{"formula": "amorphous InGaZn4O7 capped with amorphous Al2O3", "case": "O vacancy (charge +2; 1.0 Å into the amorphous InGaZn4O7 from the interface; nearest its centre are Zn at 2.1 Å, O at 2.6 Å and O at 2.8 Å) in a stack", "xc": "PBEsol on HSE06 geometries", "remark": "atoms' shifts narrowly missed their lab check; one small model of the interface; includes a wider rearrangement of the stack", "initial-state O 1s XPS shift produced by the defect at a single atomic site 3.4 Å from its center [eV]": 0.03, "initial-state Al 2p XPS shift produced by the defect at a single atomic site 3.5 Å from its center [eV]": 0.03, "defect-induced O 1s XPS binding energy shift in the initial-state approximation for the one atom of the lower-valued of 2 types located 3.6 Å from the center of the defect [eV]": 0.11, "initial-state O 1s BE shift due to the defect for the atom with the higher of 2 distinct values 3.6 Å from its center [eV]": 0.57}
{"formula": "La-doped HfO2/SiO2 on Si(001)", "case": "Si dangling bond (backed by two Si and one O) with P in place of the Si (charge 0; 0.3 Å into the Si from the Si/SiO2 interface at the channel's lower face; nearest its centre are P at 0.0 Å, O at 1.7 Å and Si at 2.3 Å) in a stack", "xc": "PBEsol on HSE06 geometries", "remark": "atoms' shifts narrowly missed their lab check; one small model of the interface", "initial-state O 1s XPS shift produced by the defect at a single atomic site 1.7 Å from its center [eV]": 0.38, "defect-induced Si 2p XPS binding energy shift in the initial-state approximation, averaged over 2 atoms located 2.3 Å from the center of the defect [eV]": 0.27, "initial-state Si 2p XPS shift produced by the defect at a single atomic site 3.2 Å from its center [eV]": 0.11, "mean initial-state Si 2p core-electron binding energy shift (ΔCEBE) induced by the defect on 2 atoms lying 3.8 Å from its centre, the lower in value of 2 classes at that radius [eV]": -0.02, "initial-state Si 2p BE shift due to the defect for the atom with the higher of 2 distinct values 3.8 Å from its center [eV]": 0.04, "defect-induced Si 2p XPS binding energy shift in the initial-state approximation, averaged over 3 atoms located 4.0 Å from the center of the defect [eV]": 0.03}